DFT results

CuPt-ordered In0.5Ga0.5As [No. 160] / r2SCAN+rVV10 / mn* parallel to the (001) plane: 0.028 m₀ / electron mass parallel to the c-axis: 0.050 m₀
Sr2CeInS5 (strontium cerium indium sulfide) [No. 36] / r2SCAN+rVV10 / effective mass of electrons along the crystallographic a axis: 0.26 m₀ / electron mass parallel to the c-axis: 0.43 m₀ / effective mass of electrons along the crystallographic b axis: 1.2 m₀
Sr2CuO2F2 [No. 139] / r2SCAN / mn* parallel to the (001) plane: 0.54 m₀
Li5NAt2 [No. 71] / r2SCAN / effective mass of electrons along the crystallographic a axis: 0.25 m₀ / effective mass of electrons along the crystallographic b axis: 0.27 m₀ / electron mass parallel to the c-axis: 0.29 m₀
CsFeO4 (cesium iron oxide) [No. 62] / r2SCAN+U / effective mass of electrons along the crystallographic b axis: 12 m₀ / electron mass parallel to the c-axis: 14 m₀ / effective mass of electrons along the crystallographic a axis: 31 m₀
magnesium telluride (MgTe) [No. 129] / r2SCAN+rVV10 / mn* parallel to the (001) plane: 0.40 m₀ / electron mass parallel to the c-axis: 0.62 m₀
Rb2ScNpSe4 [P2/m] / r2SCAN+rVV10 / effective mass of electrons along the crystallographic b axis: 0.42 m₀ / conduction-band effective mass along the bc-plane normal: 0.85 m₀ / electron mass parallel to the c-axis: 1.1 m₀
C10H9BrO2 [P-1] / r2SCAN+rVV10 / effective electron mass at 17° to the ab-plane normal: 1.1 m₀ / electron effective mass me* (18° off the b-axis): 6.6 m₀ / electron mass 22° off the a-axis: 12 m₀
Rb2TlCd2F7 (rubidium thallium cadmium fluoride) [No. 139] / r2SCAN / mn* parallel to the (001) plane: 0.63 m₀ / electron mass parallel to the c-axis: 0.61 m₀
Sr2Zn2O2TeS [No. 156] / r2SCAN / mn* parallel to the (001) plane: 0.23 m₀ / electron mass parallel to the c-axis: 0.72 m₀
Ba2Cu2USe5 (barium copper uranium selenide) [No. 12] / r2SCAN+rVV10 / effective mass of electrons along the crystallographic b axis: 2.7 m₀ / effective electron mass at 11° to the ab-plane normal: 8.8 m₀ / electron mass 11° off the a-axis: 23 m₀
C13H11ClO3 [No. 4] / r2SCAN+rVV10 / effective mass of electrons along the crystallographic b axis: 1.9 m₀ / effective mass of electrons along the crystallographic a axis: 8.9 m₀
Na3Sr3SbAs2 [No. 189] / r2SCAN+rVV10 / mn* parallel to the (001) plane: 0.36 m₀ / electron mass parallel to the c-axis: 0.13 m₀
K2ReI2Cl4 [No. 139] / r2SCAN+rVV10 / mn* parallel to the (001) plane: 6.3 m₀ / electron mass parallel to the c-axis: 5.1 m₀
KBaPuO4 (potassium barium plutonium oxide) [No. 107] / r2SCAN / mn* parallel to the (001) plane: 5.6 m₀
PtSiS [No. 29] / r2SCAN / electron mass parallel to the c-axis: 0.25 m₀ / effective mass of electrons along the crystallographic a axis: 0.27 m₀ / effective mass of electrons along the crystallographic b axis: 0.42 m₀
fibrous red P [P-1] / r2SCAN+rVV10 / electron effective mass at 29° from the normal to the ac plane: 0.55 m₀ / me* (32° from a*): 1.7 m₀ / electron effective mass me* at 35° from c: 5.2 m₀
KLuZnS3 (potassium lutetium zinc sulfide) [No. 63] / r2SCAN / effective mass of electrons along the crystallographic a axis: 0.29 m₀ / electron mass parallel to the c-axis: 1.3 m₀ / effective mass of electrons along the crystallographic b axis: 1.4 m₀
K3NpF6 (potassium neptunium fluoride) [No. 14] / r2SCAN / effective electron mass at 3° to the ab-plane normal: 0.56 m₀ / conduction-band effective mass normal to that direction: 0.58 m₀
CaMn2O4 (calcium manganese oxide) [No. 63] / r2SCAN+U / effective mass of electrons along the crystallographic a axis: 0.40 m₀ / electron mass parallel to the c-axis: 1.1 m₀ / effective mass of electrons along the crystallographic b axis: 2.1 m₀
SrMn2(P2O7)2 [P-1] / r2SCAN+U / effective electron mass at 42° to the ab-plane normal: 0.94 m₀ / electron mass 16° off the a-axis: 8.9 m₀
francisite-type YCu3O2(SeO3)2Cl / r2SCAN / electron mass parallel to the c-axis: 3.1 m₀ / effective mass of electrons along the crystallographic a axis: 3.2 m₀ / effective mass of electrons along the crystallographic b axis: 4.7 m₀
MnS2 [R-3m] / r2SCAN+rVV10 / mn* parallel to the (001) plane: 0.69 m₀ / electron mass parallel to the c-axis: 36 m₀
K2PtTe3O12 [No. 166] / r2SCAN / mn* parallel to the (001) plane: 0.55 m₀ / electron mass parallel to the c-axis: 0.70 m₀